Formula & Symmetry & Case & Theory & Remark & Result \\
\hline
Ta3FeRh2 & P4/mmm & on the lattice of Hf3FeRh2 & r2SCAN meta-GGA & without LO-TO splitting & highest-frequency Γ mode without LO–TO splitting 208 1/cm \\
1T-platinum diselenide & - & - & r2SCAN+D3(BJ) & - & DOS near E$_{F}$ (about ±0.2 eV) 0.139 states/eV per atom; mean Fermi velocity ⟨v$_{F}$⟩ 3.427 10⁵ m/s \\
NbCu$_{2}$ & P6/mmm, hexagonal & - & DFT (PBEsol) & without LO-TO splitting & highest-frequency Γ mode without LO–TO splitting 254 1/cm \\
Ag3Sc2Au2Zn & P-4m2 & - & OFR2 & - & DOS near E$_{F}$ (about ±0.2 eV) 0.456 states/eV per atom \\
barium thioaluminate & I422, tetragonal & - & HISS & - & volume per atom 25 Å³/atom \\
Hf3CN2 & Immm & on the lattice of Hf3BN2 & HISS+SOC & - & DOS near E$_{F}$ (about ±0.2 eV) 0.204 states/eV per atom \\
K2NaOI & P4/mmm & - & r2SCAN meta-GGA & - & calculated bandgap energy 1.8 eV \\
Fe5Pt & Cmmm & - & HSE06 hybrid DFT & - & net magnetization 2.6 μB per atom \\
Au$_{4}$CuSn & Cmmm, orthorhombic & - & SCAN & - & DOS near E$_{F}$ (about ±0.2 eV) 0.296 states/eV per atom \\
BeCu$_{2}$BrCl$_{3}$ & Cm, monoclinic & - & r2SCAN meta-GGA & - & calculated bandgap energy 2.5 eV \\
KTiO$_{3}$ & C2/m, monoclinic & on the lattice of KHfO3 & MACE-MPA-0 (machine-learned potential) & - & lowest q = 0 optical phonon frequency ν$_{opt}$ (minus sign if imaginary) -163.7 1/cm \\
NiAl$_{4}$Ge & P4/mmm, tetragonal & - & DFT (PBEsol) & - & volume per atom 17 Å³/atom \\